DFT results

HSE06 on r2SCAN geometries predicts that a Zn atom (bonded to 3 O at 1.85 to 1.91 Å) in amorphous InGaZnO4 of low density (5.24 g/cm³) (defect-free, quenched sample 3) (remark: such values missed their lab check; a learned potential made the glass) has a QCC C_Q for Zn-67 of 54.4 MHz.
PBEsol on r2SCAN geometries predicts that the (111) CTB in ruthenium in Fm$\bar{3}$m, no. 225 (remark: not checked against measurements) has a fault energy per unit area of -239 mJ/m².
unimolecular rate theory on r2SCAN-D4//PBE0-D3(BJ) predicts that gaseous Ir(C2H4)2Cp (10 Pa in a N$_2$ background of 100 Pa) (remark: the same calculation in ωB97M-V missed its lab check on main-group rates) has a log10 of an upper bound on the total one-step unimolecular decomposition rate in s⁻¹ at 100 °C of -10.6, a log10 of an upper bound on the total one-step unimolecular decomposition rate in s⁻¹ at 200 °C of -4.5, a log10 of an upper bound on the total one-step unimolecular decomposition rate in s⁻¹ at 300 °C of -0.4, a log10 of an upper bound on the total one-step unimolecular decomposition rate in s⁻¹ at 400 °C of 2.3 and a lower bound on decomposition temperature T$_{dec}$, defined by a total one-step unimolecular rate of 0.01 s⁻¹ of 255 °C.
binary-encounter-Bethe (BEB) theory on Hartree-Fock orbitals with an ωB97M-V threshold gives gaseous GaMe(OEt) (name: ethoxo(methyl)gallium) (remark: not checked against measurements) a total electron-impact ionization cross section Q$_{ion}$(8 eV) of 0.0617 Å², a total electron-impact ionization cross section Q$_{ion}$(10 eV) of 0.346 Å², a total electron-impact ionization cross section Q$_{ion}$(12 eV) of 0.694 Å², a total electron-impact ionization cross section Q$_{ion}$(15 eV) of 1.73 Å², a total electron-impact ionization cross section Q$_{ion}$(20 eV) of 4.48 Å² and a total electron-impact ionization cross section Q$_{ion}$(30 eV) of 8.49 Å².
HSE06 gives Ir in an interstitial position in α-alumina in R$\bar{3}$c, no. 167 (total magnetization (μB): 1 for q = 0, 0 for q = -1, metastable minimum for q = 0) (remark: one charge is never the lowest (negative U)) a (0/−1) thermodynamic transition level above the valence band edge of 5.13 eV and a (0/−1) thermodynamic transition level below the conduction band edge of 2.99 eV.
transition-state theory on r2SCAN+rVV10 gives (cyclopentadienyl)tris(dimethylamido)hafnium adsorbed on a full inhibitor layer of 2,2,6,6-tetramethyl-3,5-heptanedione (enol) (bound by Hthd + OH* → C11H19O2* + H2O; 1.4 per nm²), less one molecule per cell, on amorphous SiO$_2$ surface bearing 4.1 OH groups per nm² (lateral cell area 1.45 nm², under 10 Pa of gas) (remark: not checked against measurements; one patch of a glass that a learned potential made; the slab has a lower form; with estimated vibrations) a log10 θ$_{eq}$ of the intact molecule at 250 °C, neglecting reactions of -6.0.
rev-vdW-DF2//r2SCAN+rVV10 gives the etch step CCl4(g) → CCl3 (on 2 Re) + Cl (on 3 Re), where the CCl3 is held only through its Cl, with no bond from its C to the surface (CCl4 breaking its C-Cl bond) on pristine Re(0001) surface (in-plane supercell area: 1.05 nm2) (remark: not checked against measurements) a ΔE‡ relative to the adsorbed state of 0.04 eV, an apparent activation barrier relative to the separated reactants of -1.22 eV and an overall activation energy, taken as the largest climb from any state to a later one of 0.04 eV.
ωB97M-V//ωB97X-D3(BJ) predicts that SiF$_3$(OAc)⁻(g) → SiF$_3$(g) + OAc⁻(g) (remark: not checked against measurements) has a ΔE of dissociation at 0 K of 2.60 eV.